First-principles data

r²SCAN gives double perovskite strontium yttrium ruthenate an α<sub>V</sub>/3 at 1000 K of 9.7 10⁻⁶/K.
r²SCAN gives orthorhombic manganese tetraboride in Pnnm an α<sub>V</sub>/3 at 1300 K of 8.7 10⁻⁶/K.
r²SCAN gives hexagonal Sc<sub>2</sub>Al intermetallic in P6<sub>3</sub>/mmc an α<sub>V</sub>/3 at 1000 K of 11.5 10⁻⁶/K.
r²SCAN gives orthorhombic ordered In<sub>0.5</sub>Al<sub>0.5</sub>N in Pmc2<sub>1</sub> an α<sub>V</sub>/3 at 100 K of 0.5 10⁻⁶/K, an α<sub>V</sub>/3 at 200 K of 2.2 10⁻⁶/K, an α<sub>V</sub>/3 at 300 K of 3.7 10⁻⁶/K, an α<sub>V</sub>/3 at 400 K of 4.5 10⁻⁶/K, an α<sub>V</sub>/3 at 500 K of 5.0 10⁻⁶/K and an α<sub>V</sub>/3 at 700 K of 5.5 10⁻⁶/K.
r²SCAN gives cubic ordered Cd<sub>0.25</sub>Zn<sub>0.75</sub>Se in P-43m an α<sub>V</sub>/3 at 1000 K of 8.1 10⁻⁶/K and an α<sub>V</sub>/3 at 1300 K of 8.2 10⁻⁶/K.
r²SCAN gives ζ-dimanganese nitride in Pbcn an α<sub>V</sub>/3 at 100 K of 6.0 10⁻⁶/K, an α<sub>V</sub>/3 at 200 K of 11.1 10⁻⁶/K, an α<sub>V</sub>/3 at 300 K of 13.2 10⁻⁶/K, an α<sub>V</sub>/3 at 400 K of 14.2 10⁻⁶/K, an α<sub>V</sub>/3 at 500 K of 14.6 10⁻⁶/K and an α<sub>V</sub>/3 at 700 K of 15.0 10⁻⁶/K.
r²SCAN gives rhombohedral YCo<sub>12</sub>B<sub>6</sub> (yttrium cobalt boride) in R-3m an α<sub>V</sub>/3 at 100 K of 4.2 10⁻⁶/K, an α<sub>V</sub>/3 at 200 K of 7.6 10⁻⁶/K, an α<sub>V</sub>/3 at 300 K of 9.2 10⁻⁶/K, an α<sub>V</sub>/3 at 400 K of 10.0 10⁻⁶/K, an α<sub>V</sub>/3 at 500 K of 10.5 10⁻⁶/K and an α<sub>V</sub>/3 at 700 K of 11.0 10⁻⁶/K.
r²SCAN gives cubic Bi<sub>12</sub>NbO<sub>20</sub> (bismuth niobium oxide) in I23 an α<sub>V</sub>/3 at 100 K of 10.6 10⁻⁶/K, an α<sub>V</sub>/3 at 200 K of 13.4 10⁻⁶/K, an α<sub>V</sub>/3 at 300 K of 14.4 10⁻⁶/K, an α<sub>V</sub>/3 at 400 K of 14.9 10⁻⁶/K, an α<sub>V</sub>/3 at 500 K of 15.2 10⁻⁶/K and an α<sub>V</sub>/3 at 700 K of 15.5 10⁻⁶/K.
r²SCAN predicts that orthorhombic YNiSi<sub>3</sub> (yttrium nickel silicide) in Cmmm has an α<sub>V</sub>/3 at 100 K of 4.8 10⁻⁶/K, an α<sub>V</sub>/3 at 200 K of 8.1 10⁻⁶/K, an α<sub>V</sub>/3 at 300 K of 9.3 10⁻⁶/K, an α<sub>V</sub>/3 at 400 K of 9.8 10⁻⁶/K, an α<sub>V</sub>/3 at 500 K of 10.1 10⁻⁶/K and an α<sub>V</sub>/3 at 700 K of 10.4 10⁻⁶/K.
r²SCAN+rVV10 gives orthorhombic Ga<sub>4</sub>BiAs<sub>3</sub> (gallium bismuth arsenide) in Amm2 an α<sub>V</sub>/3 at 100 K of 3.2 10⁻⁶/K, an α<sub>V</sub>/3 at 200 K of 5.9 10⁻⁶/K, an α<sub>V</sub>/3 at 300 K of 6.6 10⁻⁶/K, an α<sub>V</sub>/3 at 400 K of 6.9 10⁻⁶/K, an α<sub>V</sub>/3 at 500 K of 7.1 10⁻⁶/K and an α<sub>V</sub>/3 at 700 K of 7.2 10⁻⁶/K.
r²SCAN gives hexagonal perovskite Ba<sub>5</sub>Ta<sub>4</sub>O<sub>15</sub> an α<sub>V</sub>/3 at 1000 K of 12.0 10⁻⁶/K and an α<sub>V</sub>/3 at 1300 K of 12.1 10⁻⁶/K.
r²SCAN gives delafossite copper gallium oxide an α<sub>V</sub>/3 at 1000 K of 8.9 10⁻⁶/K and an α<sub>V</sub>/3 at 1300 K of 9.1 10⁻⁶/K.
r²SCAN predicts that cubic BaPtSi (barium platinum silicide) in P2<sub>1</sub>3 has an α<sub>V</sub>/3 at 100 K of 5.8 10⁻⁶/K, an α<sub>V</sub>/3 at 200 K of 7.9 10⁻⁶/K, an α<sub>V</sub>/3 at 300 K of 8.6 10⁻⁶/K, an α<sub>V</sub>/3 at 400 K of 8.9 10⁻⁶/K, an α<sub>V</sub>/3 at 500 K of 9.0 10⁻⁶/K and an α<sub>V</sub>/3 at 700 K of 9.2 10⁻⁶/K.
r²SCAN predicts that tetragonal Mg<sub>2</sub>B<sub>24</sub>C in P-4n2 has an α<sub>V</sub>/3 at 1000 K of 8.1 10⁻⁶/K and an α<sub>V</sub>/3 at 1300 K of 8.4 10⁻⁶/K.
r²SCAN gives orthorhombic ordered Mg<sub>0.25</sub>Zn<sub>0.75</sub>O in Pmn2<sub>1</sub> an α<sub>V</sub>/3 at 1300 K of 6.7 10⁻⁶/K.
r²SCAN gives orthorhombic CaLaGaO<sub>4</sub> (calcium lanthanum gallium oxide) in Pnma an α<sub>V</sub>/3 at 200 K of 5.1 10⁻⁶/K, an α<sub>V</sub>/3 at 300 K of 6.5 10⁻⁶/K, an α<sub>V</sub>/3 at 400 K of 7.2 10⁻⁶/K, an α<sub>V</sub>/3 at 500 K of 7.6 10⁻⁶/K, an α<sub>V</sub>/3 at 700 K of 7.9 10⁻⁶/K and an α<sub>V</sub>/3 at 1000 K of 8.1 10⁻⁶/K.